[DFT-r2SCAN] RuPtAs6 (C2/m, no. 12): states at Fermi level with spin-orbit coupling = 0.005 per eV per atom
[r2SCAN+rVV10] Sn2AsTe (P-3m1, no. 164): states at Fermi level with spin-orbit coupling = 0.50 per eV per atom
[DFT-r2SCAN] TiRh4Zn2Sn (P4/mmm): states at Fermi level with spin-orbit coupling = 0.29 per eV per atom
[DFT-r2SCAN] Ca2IrO4 (I41/acd): states at Fermi level with spin-orbit coupling = 0.22 per eV per atom, cohesive energy with spin-orbit coupling = 5.37 eV/atom
[DFT-r2SCAN] BaPtCuZn (R3m, no. 160): states at Fermi level with spin-orbit coupling = 0.44 per eV per atom
[DFT-r2SCAN] Pd7AgSb2 (I4/mmm): states at Fermi level with spin-orbit coupling = 0.34 per eV per atom
[DFT-r2SCAN] Cu4AgAu5 (P4/mmm, no. 123): states at Fermi level with spin-orbit coupling = 0.30 per eV per atom
[DFT-r2SCAN] YRh4Sn3 (R-3m, no. 166): states at Fermi level with spin-orbit coupling = 0.43 per eV per atom
[DFT-r2SCAN] Hf3NbAl8 (R3m): states at Fermi level with spin-orbit coupling = 0.43 per eV per atom, cohesive energy with spin-orbit coupling = 4.90 eV/atom
[DFT-r2SCAN] NpOS (P4/nmm, no. 129): states at Fermi level with spin-orbit coupling = 0.05 per eV per atom
[DFT-r2SCAN] Hf5ZnIn3 (P63/mcm, no. 193): states at Fermi level with spin-orbit coupling = 0.61 per eV per atom
[DFT-r2SCAN] IrPd2Zn4 (I4/mmm, no. 139): states at Fermi level with spin-orbit coupling = 0.27 per eV per atom
[DFT-r2SCAN] Ca2Pt4Ge3As (P-4m2, no. 115): states at Fermi level with spin-orbit coupling = 0.43 per eV per atom
[DFT-r2SCAN] Ba2Pt4AuSn3 (P-4m2, no. 115): states at Fermi level with spin-orbit coupling = 0.50 per eV per atom
[DFT-r2SCAN] TaRhIrGa (I-4m2, no. 119): states at Fermi level with spin-orbit coupling = 0.16 per eV per atom
[DFT-r2SCAN] Ca6AuZn5 (Cmmm, no. 65): states at Fermi level with spin-orbit coupling = 0.61 per eV per atom
[DFT-r2SCAN] ThTcAl (Pnma, no. 62): states at Fermi level with spin-orbit coupling = 0.44 per eV per atom
[r2SCAN+U+rVV10] K3TlMn2Cl9 (P-3m1): states at Fermi level with spin-orbit coupling = 0.08 per eV per atom
[DFT-r2SCAN] Ta3B2P (P63/mmc, no. 194): states at Fermi level with spin-orbit coupling = 0.18 per eV per atom, cohesive energy with spin-orbit coupling = 7.24 eV/atom
[DFT-r2SCAN] SrAu2 (Imma, no. 74): states at Fermi level with spin-orbit coupling = 0.29 per eV per atom
[DFT-r2SCAN] La2MgPd4Sn3 (P-4m2, no. 115): states at Fermi level with spin-orbit coupling = 0.51 per eV per atom
[DFT-r2SCAN] Ba5Sn2 (Ibam, no. 72): states at Fermi level with spin-orbit coupling = 0.18 per eV per atom
[r2SCAN+rVV10] CaCuMnTe3 (P21/m, no. 11): states at Fermi level with spin-orbit coupling = 0.36 per eV per atom
[DFT-r2SCAN] FeNi2Pt (I-4m2, no. 119): states at Fermi level with spin-orbit coupling = 0.95 per eV per atom, cohesive energy with spin-orbit coupling = 4.93 eV/atom
[r2SCAN+rVV10] Ca2La3Sb3 (P63/mcm): states at Fermi level with spin-orbit coupling = 0.41 per eV per atom
[DFT-r2SCAN] La4PtN2 (Cmcm, no. 63): states at Fermi level with spin-orbit coupling = 0.68 per eV per atom, cohesive energy with spin-orbit coupling = 5.49 eV/atom
[DFT-r2SCAN] Ca3PtAu (P21/c): states at Fermi level with spin-orbit coupling = 0.50 per eV per atom
[DFT-r2SCAN] EuNpO4(OH)·H2O (P-1, no. 2): states at Fermi level with spin-orbit coupling = 0.57 per eV per atom
[DFT-r2SCAN] Ca2PdPt4Ga3 (P-4m2, no. 115): states at Fermi level with spin-orbit coupling = 0.44 per eV per atom
[DFT-r2SCAN] Li4CuPu3S8 (R-3m, no. 166): states at Fermi level with spin-orbit coupling = 0.82 per eV per atom
[DFT-r2SCAN] Sr2Au4ZnSn3 (P-4m2, no. 115): states at Fermi level with spin-orbit coupling = 0.40 per eV per atom
[DFT-r2SCAN] ScPtSi3 (Cmmm): states at Fermi level with spin-orbit coupling = 0.24 per eV per atom, cohesive energy with spin-orbit coupling = 5.29 eV/atom